{"compound": "HNMe2 adsorbed on α-cristobalite SiO2(101) with 2.4 OSiMe3 and 2.4 OH per nm²", "system": "molecular adsorbate, areal density 0.61 nm⁻²", "method": "RPA@PBEsol//r2SCAN+rVV10", "remark": "not checked against measurements; distant slab atoms move, so it may depend on the cell's size; one of several forms of this termination", "adsorption energy (negative if bound) [eV]": -0.47}
{"compound": "benzene adsorbed on Si(100)-(2×1), with one OH and one H on each dimer, and every OH on the same side of the row", "system": "molecular adsorbate, areal density 0.85 nm⁻²", "method": "ωB97M-V//r2SCAN+rVV10", "remark": "not checked against measurements", "adsorption energy (negative if bound) [eV]": -0.44}
{"compound": "Zr(NEtMe)4 adsorbed on hydroxylated α-Al2O3(0001), with 15.3 bridging OH per nm²", "system": "molecular adsorbate, areal density 0.73 nm⁻²", "method": "HSE06-D3//r2SCAN+rVV10", "remark": "not checked against measurements", "adsorption energy (negative if bound) [eV]": -1.45}